Simulation summary

orthorhombic AgC2N3 in Cmcm (uniaxial strain ε = +1% along [001]) was studied in DFT-r2SCAN (remark: doubtful), where its hole mass (harmonic mean over directions) equals 1.120 m_e. Within r2SCAN+rVV10, monoclinic C5OsSe5 in C2/c is found to have a hole mass (harmonic mean over directions) of 1.065 m_e. Within DFT-r2SCAN, trigonal MgCdZn4Se6 in P3m1 (uniaxial strain ε = -1.5% along [1-100]) is found to have a hole mass (harmonic mean over directions) of 0.449 m_e, an energy relative to the unstrained cell of 1.177 meV/atom and a uniaxial stress, positive in tension of -0.960 GPa. Within MGGAC, wolframite InNbO4 (+2% biaxial (001) strain at constant perpendicular cell length) is found to have a hole mass (harmonic mean over directions) of 2.074 m_e. Within LAK, orthorhombic Ga4AlAs3Sb2 in Imm2 (pressure: 2 GPa) is found to have a hole mass (harmonic mean over directions) of 0.164 m_e. triclinic C6H6Br2N2O in P-1 was studied in N12 (remark: doubtful), where its hole mass (harmonic mean over directions) equals 4.776 m_e. hexagonal RuN3O3Cl in P63mc was studied in mTASK, where its hole mass (harmonic mean over directions) equals 2.586 m_e. triclinic Mg4ZnSSe4 in P1 was studied in DFT-PBEsol, where its hole mass (harmonic mean over directions) equals 0.474 m_e. Within DFT-HSE06, SnCl2F in I4/mmm (at 6 GPa) (remark: doubtful) is found to have a hole mass (harmonic mean over directions) of 0.399 m_e. triclinic ZnAg2SiTe3S in P1 was studied in DFT-PBEsol, where its hole mass (harmonic mean over directions) equals 0.199 m_e, its shear modulus (Hill average) equals 18.00 GPa, its Young's modulus (Hill average) equals 48.57 GPa, its Poisson's ratio (Hill average) equals 0.349 and its longitudinal speed of sound in a polycrystal equals 3.701 km/s. cubic BaGeBr6 in Fm-3m was studied in SOGGA (remark: doubtful), where its hole mass (harmonic mean over directions) equals 1.921 m_e. tetragonal Pb2Cd2SnS5 in I4mm was studied in GAM, where its hole mass (harmonic mean over directions) equals 0.338 m_e. Within DFT-PBEsol, rhombohedral Y2NiZnO6 in R-3 (remark: doubtful) is found to have a hole mass (harmonic mean over directions) of 2.667 m_e. Bi2Ge3O9 in P63/m (-3.6% biaxial strain in the (11-20) plane, other dimensions held) was studied in r2SCAN+D3(BJ), where its hole mass (harmonic mean over directions) equals 1.120 m_e, its energy relative to the unstrained cell equals 21.24 meV/atom and its mean in-plane stress, positive in tension equals -6.698 GPa. Within DFT-r2SCAN, HgMg7S6Se2 in P3m1 is found to have a hole mass (harmonic mean over directions) of 0.549 m_e. orthorhombic Lu2Cu2SrPbS6 in Amm2 (uniaxial strain ε = +0.75% along [100]) was studied in DFT-PBEsol, where its hole mass (harmonic mean over directions) equals 1.170 m_e, its energy relative to the unstrained cell equals 0.379 meV/atom and its uniaxial stress, positive in tension equals 0.797 GPa. Mg3TeSe2 in Immm (+1% biaxial strain in the (010) plane) was studied in GLLB-SC, where its hole mass (harmonic mean over directions) equals 0.547 m_e. LuInSe2 in R-3m was studied in DFT-r2SCAN, where its hole mass (harmonic mean over directions) equals 0.222 m_e, its shear modulus (Hill average) equals 24.46 GPa, its Young's modulus (Hill average) equals 61.32 GPa, its elastic constant C11 equals 77.61 GPa and its elastic constant C12 equals 19.94 GPa. Within HLE16, monoclinic C20H18 in C2 (under biaxial strain of +2.4% in the (001) plane) is found to have a hole mass (harmonic mean over directions) of 5.135 m_e. rhombohedral Al6N5As in R3 (+1% biaxial (0001) strain at constant perpendicular cell length) was studied in DFT-r2SCAN, where its hole mass (harmonic mean over directions) equals 0.829 m_e, its energy relative to the unstrained cell equals 3.018 meV/atom and its mean in-plane stress, positive in tension equals 4.179 GPa. Within PBEsol+D3(BJ), orthorhombic Ag2S in Cmcm (remark: doubtful) is found to have a hole mass (harmonic mean over directions) of 0.515 m_e. Experimentally, Ag2S (α, acanthite, P21/c) has a hole mass of 1.096 m_e (polycrystal). Within DFT-PBEsol, trigonal InAl5P2As4 in P3m1 (-1.5% biaxial (0001) strain at constant perpendicular cell length) is found to have a hole mass (harmonic mean over directions) of 0.271 m_e, a median energy of the optical transitions of 4.340 eV, an energy relative to the unstrained cell of 6.028 meV/atom and a mean in-plane stress, positive in tension of -2.874 GPa. Within DFT-r2SCAN, rhombohedral GaAl4P4As in R3m (sheared by +2.4% between the [0001] and [11-20] axes) is found to have a hole mass (harmonic mean over directions) of 0.352 m_e, a median energy of the optical transitions of 5.093 eV, an energy relative to the unstrained cell of 1.710 meV/atom and a shear stress of 1.091 GPa. tetragonal Ti2RuNiBi2 in I-42d (under biaxial strain of +0.8% in the (001) plane) was studied in DFT-PBEsol, where its hole mass (harmonic mean over directions) equals 0.704 m_e, its energy relative to the unstrained cell equals 1.626 meV/atom and its mean in-plane stress, positive in tension equals 1.704 GPa.